Computed values

Q: What does PBEsol give for ZnBi2GeO6 (space group R3) (on the lattice of ZnBi2SnO6)?
A: The mean distance to the nearest neighbour is 2.004 Å and the mean distance from the Ge site to its 6 nearest neighbours is 1.961 Å.

Q: What does PBEsol give for Y2Hf2O7 pyrochlore (under biaxial strain of -3% in the (001) plane, other dimensions fixed)?
A: The mean distance to the nearest neighbour is 2.074 Å, the shortest distance from Y to its first shell of neighbours is 2.204 Å and the longest distance from Y to its first shell of neighbours is 2.417 Å.

Task: estimate the r2SCAN result for Sr2AlNbO6 (space group P4/mmm) (+1.5% axial strain along [100] at fixed cross-section).
Answer: mean distance to the nearest neighbour 2.089 Å, shortest distance from O to its first shell of neighbours 1.941 Å and longest distance from O to its first shell of neighbours 1.995 Å

Task: estimate the PBEsol result for Fe7Co4Ni3 (space group P4mm) ([110]–[001] shear strain: +0.75%).
Answer: mean distance to the nearest neighbour 2.414 Å, shortest distance from Ni to its first shell of neighbours 2.399 Å and longest distance from Ni to its first shell of neighbours 2.862 Å

Q: What does PBE give for Sc3Y2AlN6 (space group P3m1) (in the Sc3In2AlN6 lattice)?
A: The mean distance to the nearest neighbour is 2.056 Å and the mean distance from the Y site to its 4 nearest neighbours is 2.190 Å.

Q: What does PBEsol give for VN (space group P6_3/mmc) (under biaxial strain of +1% in the (0001) plane, other dimensions fixed)?
A: The mean distance to the nearest neighbour is 2.046 Å, the shortest distance from V to its first shell of neighbours is 2.046 Å and the longest distance from V to its first shell of neighbours is 2.046 Å.

Task: estimate the PBEsol result for a sheet of GeBiSbS4.
Answer: mean distance to the nearest neighbour 2.653 Å, height between the outermost atoms 9.871 Å, lattice constant a 3.850 Å and mean distance from the S site to its first shell of neighbours 2.776 Å

Q: What does PBEsol give for InB3N2As2 (space group R3m) (in the GaB3N2As2 lattice)?
A: The mean distance to the nearest neighbour is 1.731 Å and the mean distance from the In site to its 3 nearest neighbours is 2.052 Å.

Task: estimate the PBE+D3(BJ) result for SnSSe (space group R3m) (in the WSSe lattice).
Answer: mean distance to the nearest neighbour 2.648 Å and mean distance from the Sn site to its 6 nearest neighbours 2.698 Å

Q: What does PBE give for ordered SnS0.5Se0.5 (space group R-3m) (in the Ge2SSe lattice)?
A: The mean distance to the nearest neighbour is 2.749 Å and the mean distance from the Sn site to its 6 nearest neighbours is 2.771 Å.

Task: estimate the PBEsol result for 2H-SiC (space group P63mc) (+1.5% shear strain between [1-100] and [0001]).
Answer: mean distance to the nearest neighbour 1.881 Å, shortest distance from Si to its first shell of neighbours 1.880 Å and longest distance from Si to its first shell of neighbours 1.898 Å

Task: estimate the PBE+D3(BJ) result for Ta2WReS8 (space group Pmm2) (under biaxial strain of +2% in the (010) plane, other dimensions fixed).
Answer: mean distance to the nearest neighbour 2.425 Å, shortest distance from Ta to its first shell of neighbours 2.452 Å and longest distance from Ta to its first shell of neighbours 2.469 Å